intermetallic V₄W₃Cr₂ [C2/m] by r2SCAN meta-GGA → volume per atom 13.7 Å3/atom